DFT results

| crystal | system | theory | remark | result |
|---|---|---|---|---|
| amorphous indium gallium zinc oxide with an atomic ratio of In:Ga:Zn = 2:2:1 | Ga atom (bonded to 5 O; 3.98 Å from the defect) at interstitial H (charge +1; as a hydroxyl; nearest metals Zn at 2.5 Å, Zn at 2.6 Å, Ga at 2.7 Å, In at 2.7 Å and In at 2.9 Å) | DFT-r2SCAN | not checked against measurements; a learned potential made the glass; without the cell's charged background, about 0.2 eV higher per unit of positive charge; with the core hole its sign may differ | initial-state gallium 1s core-electron binding energy minus its mean value in the film without defects -0.14 eV; initial-state Ga 1s core-level binding energy shift relative to the same atom in the defect-free structure 0.17 eV |
| a-InGaZnO4 model prepared by cooling at 270 K/ps | Ga atom (bonded to 4 O; 3.87 Å from the defect) at an O vacancy holding two H (charge +2; as one H on metal and a hydroxyl; the missing O was bonded to 1 In, 1 Ga and 2 Zn; nearest metals Ga at 1.8 Å, In at 2.1 Å, Zn at 2.4 Å, Zn at 2.5 Å and In at 3.5 Å) | HSE06 on r2SCAN geometries | such values missed their lab check; a learned potential made the glass | ⁷¹Ga quadrupole coupling constant (C_Q) 11.0 MHz |
| the reaction CH3CH(CH3)CH3* → CH3CH(CH2)CH3* + H* on Al/Ni-terminated NiAl(110) | - | optB88-vdW//rev-vdW-DF2 | not checked against measurements | reaction energy at infinite separation of the adsorbed species 0.82 eV |
| isolated Ag adatom at the B-type step (triangular microfacet) on Co(0001) | - | transition-state theory on r2SCAN+rVV10 with RPBE's prefactor | this method missed its lab check on barriers; the prefactor is assumed, and may be tenfold off | step-edge exchange rate per path for adatom descent at 25 °C 3.7e+06 s⁻¹; step-edge exchange rate per path for adatom descent at 100 °C 4.4e+07 s⁻¹; step-edge exchange rate per path for adatom descent at 250 °C 7.6e+08 s⁻¹; step-edge exchange rate per path for adatom descent at 400 °C 3.6e+09 s⁻¹ |
| gas-phase fragmentation of CoOF2⁺ to F⁺ and neutral CoOF | - | ωB97M-V//ωB97X-D3(BJ) | not checked against measurements; unsure, as CCSD(T) disagrees; spin-contaminated; lacks the spin-orbit correction | E_diss at 0 K 8.24 eV |
| surface reaction SiHCH2CHCH2* → SiCH2CHCH2* + H* on the Ni-terminated δ-Ni2Si(100) surface (axes b < a < c) | - | optB88-vdW//rev-vdW-DF2 | the same calculation in rev-vdW-DF2 missed its lab check | reaction barrier measured from the adsorbed reactant 0.32 eV |
| interstitial O in amorphous Ga2O3 | at a site where it rests at charge 0 as a peroxide ion, with O bonded to Ga at 1.93 Å, Ga at 2.05 Å, and O bonded to Ga at 1.85 Å, Ga at 2.02 Å | HISS | a learned potential made the glass; not checked against measurements, and a related check on crystals missed; a single hole may be bound too weakly; one site in one model | effective electron correlation energy (U) -0.85 eV |
| a-TiO2 (4.1 OH/nm²) | reaction [C6H6N]* + TiCl4 → Cl* + [C6H6N]TiCl3 at a full inhibitor layer of aniline (bound by aniline + OH* → C6H6N* + H2O; 2.7 per nm²), less one molecule per cell,, 1.46 nm² cell | r2SCAN+rVV10 | not checked against measurements; in the adsorbed product the ligand only bridges to the surface; one patch of a glass that a learned potential made | reaction energy before product desorption, relative to the separated reactants -1.05 eV |